Computed values

Crystal	Symmetry	Theory	Energy of nitrogen adsorption with the revised Perdew–Burke–Ernzerhof (RPBE) functional [eV]
Bi2Sc3Se (10-10)	P63/mmc, hexagonal	RPBE	-0.34